DFT results

With DFT (LDA), we obtain for fluorite HfO2 a calculated bandgap of 3.54 eV. As measured, HfO2 (phase not stated) has a band gap of 5.8 eV.